DFT results

A Ni dopant on a La site in hexagonal lanthanum sesquioxide (charge -2, spin 1/2, about C1 symmetry, nucleus: Ni with 3 O at 1.94 to 2.10 Å and 2 La at 3.00 to 3.02 Å, part of the defect and with the most spin) was studied in r2SCAN on HSE06 geometries (remark: transition-metal guests' couplings missed their lab check; the orbital term is left out, and may be large), where its axial ⁶¹Ni hyperfine coupling b (A∥ = a + 2b) equals 69.0 MHz.

Within HSE06 hybrid DFT, Ni on Ti's site in anatase TiO2 [I41/amd] (charge -2, spin 1, about D2d symmetry, nucleus: Ni with 6 O at 2.01 to 2.09 Å, part of the defect and with the most spin) (remark: transition-metal guests' couplings missed their lab check; the orbital term is left out, and may be large) is found to have an axial ⁶¹Ni hyperfine coupling b (A∥ = a + 2b) of 0.15 MHz.

Within DD-PBE0 on HSE06 geometries, a Ni dopant on a Zr site in monoclinic zirconium(IV) oxide (charge 0, spin 1, about C1 symmetry, nucleus: Ni with 6 O at 1.86 to 2.18 Å, part of the defect and with the most spin) (remark: transition-metal guests' couplings missed their lab check; a lower, rearranged state exists; the orbital term is left out, and may be large) is found to have an axial ⁶¹Ni hyperfine coupling b (A∥ = a + 2b) of -34.6 MHz.